monoclinic Pb2PtPuO6 in C2/m by r2SCAN => electron density-of-states effective mass 10 m_0, effective density of states for electrons at room temperature 8.4e+20 cm⁻³, energy separation to the next conduction band of the same spin 0.00 eV, hole eff. mass 2.1 m_0, valence band DOS mass 3.5 m_0, valence band effective density of states Nv at room temperature 1.7e+20 cm⁻³